- (100)-oriented orthorhombic CaNaAsO$_4$ surface (Pnma), top layer Ca, then 2 O, from the bulk band edges: HSE06 E$_{vac}$ − E$_{VBM}$ 6.10 eV
- (001)-oriented tetragonal Zn$_3$MgTe$_4$ surface (I$\bar{4}$2m), top layer half a layer of Zn, then 2 Te, from the bulk band edges: r2SCAN+rVV10 E$_{vac}$ − E$_{VBM}$ 5.43 eV
- BiIrSe (P213), (110) surface, ending in Bi over BiIrSe, from the bulk band edges: r²SCAN E$_{vac}$ − E$_{VBM}$ 4.77 eV
- (0001)-oriented trigonal Bi$_2$Ca$_2$Sr surface (P$\bar{3}$m1), top layer Ca, then Bi, from the bulk band edges: r2SCAN+rVV10 E$_{vac}$ − E$_{VBM}$ 3.15 eV
- Na14Mn2O9 (P-3), (10-10) surface, ending in Na over NaO, from the bulk band edges: r2SCAN+U E$_{vac}$ − E$_{VBM}$ 2.81 eV
- SrCaTi2O6 (Pmc21), (100) surface, ending in O over Ti, from the bulk band edges: HSE06 E$_{vac}$ − E$_{VBM}$ 7.40 eV
- (010)-oriented orthorhombic SbO$_5$As surface (P2$_1$2$_1$2$_1$), top layer O, then OAs, half a layer of O, O, Sb, O and O, from the bulk band edges: r²SCAN E$_{vac}$ − E$_{VBM}$ 11.50 eV
- (71$\bar{1}$)-oriented monoclinic SnGa$_4$O$_8$ surface (C2/m), top layer SnGa4O8, then SnGa4O8, from the bulk band edges: HSE06 E$_{vac}$ − E$_{VBM}$ 8.95 eV